Simulation summary

| crystal | symmetry | system | method | ⟨d_NN⟩ [Å] | film thickness (nucleus to nucleus) [Å] | minimum atomic pair distance r_min [Å] |
|---|---|---|---|---|---|---|
| TaNb6Ru7 (100) surface | No. 12 | 9.2-Å-thick slab | DFT (r2SCAN) | 2.576 | 7.605 | 2.411 |
| Au5Cu3 (110) surface | No. 123 | 6.0-Å-thick slab | DFT (r2SCAN) | 2.645 | 4.080 | 2.618 |